Simulation summary

A 2D form of TlGaTeS [R3m, #160] (2-layer slab) was studied in PBE+D3(BJ), where its DOS(E<sub>F</sub>) equals 0.239 states/eV per atom. the 3C-SiC(110) surface (10.8-Å-thick slab passivated with hydrogen) was studied in HSE06@PBE, where its VBM depth below vacuum equals 5.69 eV. Within PBEsol+D3(BJ), Zn<sub>4</sub>SnSiO<sub>8</sub> [F-43m, #216] is found to have an effective mass of electrons of 0.24 m_e. A Ta dopant on a vanadium site (Ta<sub>V</sub>) in C15 HfV<sub>2</sub> (1 in every 16 substituted) was studied in DFT (PBE), where its lattice parameter a equals 7.358 Å, its average bond length at the dopant site (6 nearest neighbors) equals 2.696 Å and its per-atom volume change ΔV/V<sub>0</sub> equals 1.618 %. A thin (001)-oriented layer of Fe (thickness t ≈ 7 Å) was studied in DFT (PBEsol), where its theoretical band gap equals 0.00 eV. Within DFT (PBEsol), CdMgZnO3 [P1] is found to have a directionally averaged hole effective mass (harmonic mean) of 0.667 m_e and a CdZn<sub>2</sub>O<sub>3</sub>–CdMg<sub>2</sub>O<sub>3</sub> mixing energy (R3 endmembers as reference) of -1.611 meV/atom. Within PW91, an Al dopant on a Co site (Al<sub>Co</sub>) in Co<sub>2</sub>NiSi<sub>6</sub> [P-3m1, #164] (x_Al = 25%) is found to have a DOS within ~0.4 eV of E<sub>F</sub> of 0.247 states/eV per atom. Within DFT-LDA, the TiSnS<sub>4</sub>(110) surface [Imma, #74] (10.0 Å thick film) is found to have an E<sub>vac</sub> − E<sub>CBM</sub> of 5.60 eV. Within DFT (PBEsol), Mg substituting for Bi (6-fold site) in LaBi2FeO6 [R3] (1 in 8) is found to have an average bond length at the dopant site (6 nearest neighbors) of 2.180 Å and a per-atom volume change ΔV/V<sub>0</sub> of 0.204 %. Cr substituting for Fe in BaFe2Al9 [P6/mmm] (1 in 4) was studied in DFT (PBE), where its substitution energy equals 1.52 eV. La<sub>4</sub>Sc<sub>3</sub>InO<sub>12</sub> [P-1, #2] was studied in DFT (PBEsol), where its average distance from Sc to its 6 nearest neighbors equals 2.103 Å. Within PET-OMAD-S (machine-learned potential), NbW2Mo [Imm2] is found to have a formation energy of -0.04 eV per atom. Within optB88-vdW, the InAlSb<sub>2</sub>(11-20) surface [P3m1, #156] (8.9 Å thick film) is found to have a VBM depth below vacuum of 4.97 eV. Within MACE-MPA-0 (machine-learned potential), the IrCo(11-20) surface [R-3m, #166] (7.8 Å thick film) is found to have a surface energy per unit area of 2.53 J/m^2. Within DFT (r2SCAN), the (11-20) surface of ScZnAlO4 [R3m] (8.0 Å film) is found to have a VBM depth below vacuum of 6.04 eV. Within DFT (PBE), the WMo<sub>2</sub>(001) surface [Fmmm, #69] (6.7 Å thick film) is found to have a DOS within ~0.2 eV of E<sub>F</sub> of 0.940 states/eV per atom. Within HSE06@PBE, the NaMgF<sub>3</sub>(001) surface [Pnma, #62] (5.3 Å thick film) is found to have a theoretical minimum direct energy gap of 7.848 eV. Within DFT (PBE), ScInAl2N4 [Pm] is found to have a K<sub>0</sub> of 155 GPa. Within PBE+D3(BJ), a neutral Ge interstitial in Ge3N4 [I-43d] (28-atom cell, N-rich) is found to have an E<sub>form</sub> of 7.21 eV. An O dopant on a N site (O<sub>N</sub>) (next to 3 Cr and 3 W) in W<sub>2</sub>MoCrN<sub>4</sub> [P-3m1, #164] (x_O = 25%) was studied in DFT (PBEsol) (remark: doubtful), where its lattice parameter a equals 2.815 Å, its cell length c equals 11.41 Å, its average bond length at the dopant site (6 nearest neighbors) equals 2.265 Å and its per-atom volume change ΔV/V<sub>0</sub> equals 2.844 %. Within DFT (r2SCAN), a neutral Ti-on-Si antisite defect (Ti<sub>Si</sub>) in TiGeSi<sub>2</sub>O<sub>8</sub> [Immm, #71] (36-atom simulation cell, with respect to the elemental phases) is found to have an E<sub>form</sub> of -1.03 eV. Within DFT (PBEsol), Fe2PdCo3Ni3 [P31m] is found to have a spin polarization ratio near the Fermi energy of -65.69 %, a maximum local spin moment of 2.619 Bohr magnetons and a FeCoNi–PdCoNi mixing energy (P3m1 endmembers as reference) of -4.038 meV/atom. GaS [R-3m, #166] was studied in PBE+D4, where its effective mass of electrons equals 0.19 m_e. Te<sub>5</sub>Se<sub>3</sub> [I4/mmm, #139] was studied in PET-OMat-S (machine-learned potential), where its K<sub>0</sub> equals 58 GPa.